Calculated properties

We ran r²SCAN on SmReCo (No. 74) and found that its shear modulus G is 46 GPa and its Young modulus is 125 GPa.
We ran r2SCAN+rVV10 on Mg3SbAs (No. 156) and found that its shear modulus G is 15 GPa and its Young modulus is 42 GPa.
When VO(AsO4) (No. 9) is calculated with r2SCAN+U, the shear modulus G is 37 GPa and the Young modulus is 90 GPa.
We ran r2SCAN+rVV10 on PtSiS (No. 146) and found that its shear modulus G is 93 GPa and its Young modulus is 235 GPa.
When Pt3AlO6 (No. 160) is calculated with r²SCAN, the shear modulus G is 36 GPa and the Young modulus is 92 GPa.
We ran r2SCAN+rVV10 on Sn3GeTe4 (No. 160) and found that its shear modulus G is 23 GPa and its Young modulus is 58 GPa.
When Y3Bi2Te3 (No. 129) is calculated with r2SCAN+rVV10, the shear modulus G is 33 GPa and the Young modulus is 81 GPa.
We ran r²SCAN on KNa2Pb3Mg3In3Se12 (Imma) and found that its shear modulus G is 29 GPa and its Young modulus is 74 GPa.
We ran r2SCAN+U on NaPb2Zn2V3O12 (No. 142) and found that its shear modulus G is 43 GPa and its Young modulus is 113 GPa.
When Ti7Pd9Sb9 (C2) is calculated with GGA-PBEsol, the shear modulus G is 39 GPa and the Young modulus is 106 GPa.
We ran r²SCAN on Li5Si3B12 (No. 119) and found that its shear modulus G is 64 GPa and its Young modulus is 160 GPa.
We ran r²SCAN on CdSbAs (No. 33) and found that its shear modulus G is 19 GPa and its Young modulus is 50 GPa.